[Fe(CN)$_{4}$(H$_{2}$O)$_{2}$]⁻ anion in water, octahedral, doublet, ligand bound by 4 C; ligand, in any protonation state: cyanide by ωB97M-V/SMD//B3LYP-D4 with no outer waters → lowest Wiberg bond order from Fe to the ligand's C 0.47, highest Wiberg bond order from Fe to the ligand's C 0.63, Wiberg bond index for Fe–O(aqua) 0.22
aqueous species Fe(CN)$_{6}$³⁻, octahedral, doublet, ligand bound by 6 C; ligand, in any protonation state: cyanide by ωB97M-V/SMD//B3LYP-D4 with no outer waters (remark: a species' energy may be somewhat high, as it was relaxed in another filling of its open shell) → lowest Wiberg bond order from Fe to the ligand's C 0.47, highest Wiberg bond order from Fe to the ligand's C 0.48
[Fe(CN)$_{3}$(H$_{2}$O)$_{3}$](aq), octahedral, doublet, ligand bound by 3 C; ligand, in any protonation state: cyanide by ωB97M-V/SMD//B3LYP-D4 with no outer waters → lowest Wiberg bond order from Fe to the ligand's C 0.63, highest Wiberg bond order from Fe to the ligand's C 0.64, lowest Fe–O(H2O) WBI 0.22, largest Fe–O(water) Wiberg bond index 0.23